{"compound": "α-cristobalite SiO2(101) with 4.9 single silanols per nm²", "system": "etch step (*NH)(*O)2SiF + HF(g) + NH3(g) → (*NH)(*O)SiF2 + *OH + NH3(g) (HF breaking the Si-O back bond, with NH3 as the proton's relay; NH in place of one of the site's O neighbours), 1.63 nm² cell", "method": "transition-state theory on r²SCAN+rVV10", "remark": "this method missed its lab check on barriers; a barrierless path may exist; a proton is already shared or passed in the adsorbed state; the products lie above the transition state; the saddle may be that of another motion", "log10 of the rate constant of crossing the barrier in s⁻¹ (from the adsorbed state, 250 °C)": 2.0, "log10 of the rate constant of crossing the barrier in s⁻¹ (from the adsorbed state, 600 °C)": 6.7}